DFT results

Stillinger-Weber (force field) gives trigonal Zn₂STe (No. 156) (+3% biaxial strain in the (0001) plane, other dimensions held) an energy relative to the unstrained cell of 29.90 meV/atom and a mean in-plane stress, positive in tension of 5.847 GPa.
r2SCAN gives wurtzite beryllium oxide (No. 186) (-1% biaxial strain in the (0001) plane) an energy relative to the unstrained cell of 2.682 meV/atom and a mean in-plane stress, positive in tension of -5.744 GPa.
BLYP predicts that trigonal AlB₂N₂P (No. 156) (-1% biaxial strain in the (0001) plane) has an energy relative to the unstrained cell of 2.789 meV/atom and a mean in-plane stress, positive in tension of -4.483 GPa.
PET-OMAD-S+D3(BJ) (machine-learned potential) gives zinc-blende CdTe (F-43m) (+1.5% biaxial strain in the (001) plane, other dimensions held) an energy relative to the unstrained cell of 4.133 meV/atom and a mean in-plane stress, positive in tension of 1.294 GPa.
PBEsol predicts that Si2N2O (Cmc21) (+2% uniaxial strain along [010]) has an energy relative to the unstrained cell of 3.054 meV/atom and a uniaxial stress, positive in tension of 4.320 GPa.
PET-OMAD-S+D3(BJ) (machine-learned potential) predicts that wurtzite ZnTe (P63mc) (+1.6% uniaxial strain along [0001]) has an energy relative to the unstrained cell of 1.896 meV/atom and a uniaxial stress, positive in tension of 1.397 GPa.
r2SCAN predicts that rock-salt NaBr (Fm-3m) (+2% biaxial strain in the (111) plane) has an energy relative to the unstrained cell of 2.520 meV/atom and a mean in-plane stress, positive in tension of 0.769 GPa.
LDA predicts that tetragonal GaAlN₂ (No. 123) (-1% uniaxial strain along [001]) has an energy relative to the unstrained cell of 1.141 meV/atom and a uniaxial stress, positive in tension of -3.855 GPa.
PET-MAD-S 1.6 (machine-learned potential) gives Ta (Im-3m) (-0.75% biaxial strain in the (001) plane) an energy relative to the unstrained cell of 0.616 meV/atom and a mean in-plane stress, positive in tension of -0.786 GPa.
PET-OMAD-S (machine-learned potential) predicts that zinc-blende AlP (F-43m) (+3% biaxial strain in the (001) plane, other dimensions held) has an energy relative to the unstrained cell of 19.95 meV/atom and a mean in-plane stress, positive in tension of 4.918 GPa.
PBEsol predicts that tetragonal NiSi₃P₄ (No. 121) (-4.5% biaxial strain in the (001) plane) has an energy relative to the unstrained cell of 41.26 meV/atom and a mean in-plane stress, positive in tension of -8.698 GPa.
rigid-ion Morse (force field) gives trigonal MgZn₂O₃ (No. 156) (+1% uniaxial strain along [0001]) an energy relative to the unstrained cell of 0.622 meV/atom and a uniaxial stress, positive in tension of 1.743 GPa.
PET-OMat-S (machine-learned potential) predicts that cubic boron nitride (No. 216) (-1% biaxial strain in the (111) plane) has an energy relative to the unstrained cell of 3.819 meV/atom and a mean in-plane stress, positive in tension of -10.46 GPa.
MACE-MPA-0 (machine-learned potential) gives layered α-lithium aluminate (-0.8% biaxial strain in the (11-20) plane) an energy relative to the unstrained cell of 1.214 meV/atom and a mean in-plane stress, positive in tension of -2.972 GPa.
PET-MAD-S 1.6 (machine-learned potential) predicts that Mg3ZnO4 (P4/mmm) (-0.8% biaxial strain in the (001) plane) has an energy relative to the unstrained cell of 1.276 meV/atom and a mean in-plane stress, positive in tension of -2.774 GPa.
r2SCAN gives tetragonal InAlP₂ (No. 115) (-1.2% uniaxial strain along [100]) an energy relative to the unstrained cell of 1.220 meV/atom and a uniaxial stress, positive in tension of -1.391 GPa.